clean surface of HfO2 in the amorphous phase, O atom (in C5H7O2; bonded to C, and to Hf of the surface; one of 2 alike) of reacted acetylacetone (enol) (split into C5H7O2 (on Hf) and H (on O)), surface concentration Γ = 0.84 nm⁻² by r²SCAN ΔSCF on r²SCAN+rVV10 geometries (remark: its lab check passed, but had no case like this; one small patch, and a learned potential made the glass; other products may be lower) => O 1s binding energy (referenced to the vacuum level of the adsorbate-free surface, calibrated to one measured line) 537.61 eV, O 1s binding energy shift relative to the substrate peak 2.00 eV, O 1s BE shift from the substrate line (initial-state part only) 1.29 eV, final-state (screening) contribution to the O 1s binding energy shift from the substrate line 0.71 eV
clean surface of Al2O3 in the amorphous phase, surface O atom (bonded to H and 2 Al; level with the adsorbate-free surface's top heavy atom) beside reacted EtSH (split into C2H5S (on Al) and H (on O)), surface concentration Γ = 0.90 nm⁻² by r²SCAN ΔSCF on r²SCAN+rVV10 geometries (remark: its lab check passed, but had no case like this; one small patch, and a learned potential made the glass; other products may be lower) => O 1s binding energy (referenced to the vacuum level of the adsorbate-free surface, calibrated to one measured line) 538.82 eV, O 1s binding energy shift relative to the substrate peak 1.95 eV, O 1s BE shift from the substrate line (initial-state part only) 1.17 eV, final-state (screening) contribution to the O 1s binding energy shift from the substrate line 0.78 eV
α-cristobalite SiO2(101) surface with 4.9 single silanol groups per nm², O atom (in Cl2HOV; bonded to H and V; donating an H bond to O) of the adsorbed product of the step O-VCl3* + H2O → O-VCl2(OH)* + HCl (earlier: VCl4 binds at O-H and loses Cl as HCl), surface concentration Γ = 0.61 nm⁻² by r²SCAN ΔSCF on r²SCAN+rVV10 geometries (remark: its lab check passed, but had no case like this; the product may have lower forms) => O 1s binding energy (referenced to the vacuum level of the adsorbate-free surface, calibrated to one measured line) 537.48 eV, O 1s binding energy shift relative to the substrate peak -0.49 eV, O 1s BE shift from the substrate line (initial-state part only) 0.44 eV, final-state (screening) contribution to the O 1s binding energy shift from the substrate line -0.93 eV
hydroxylated m-ZrO2(-111) slab with 4.5 bridge-bonded OH per nm² of surface, surface O atom (bonded to 2 Zr; 0.4 Å below the adsorbate-free surface's top heavy atom) beside the adsorbed product of the step O-H* + (O)2Zr(C5H5)(NMe2)* → (O)3Zr(C5H5)* + HNMe2 (earlier: ZrCp(NMe2)3 binds at O-H and loses NMe2 as HNMe2, then the grafted group loses NMe2 as HNMe2 to another O-H), surface concentration Γ = 0.75 nm⁻² by HSE06 ΔSCF on r²SCAN+rVV10 geometries (remark: its lab check passed, but had no case like this; the product may have lower forms) => O 1s binding energy (referenced to the vacuum level of the adsorbate-free surface, calibrated to one measured line) 533.60 eV, O 1s binding energy shift relative to the substrate peak -1.03 eV